ordered Sn0.5Si1.5GeC (No. 6) (shear strain of +1.2% between the [001] and [010] directions) was studied in PET-MAD-S 1.6 (machine-learned potential), where its strain energy E_s equals 0.456 meV/atom and its shear stress component equals 0.765 GPa. Within DFT (PBEsol), Na2PdC2 (P-3m1) (+2% biaxial strain in the (0001) plane, other dimensions held) (remark: doubtful) is found to have a hole conductivity effective mass (directional harmonic mean) of 0.735 mₑ.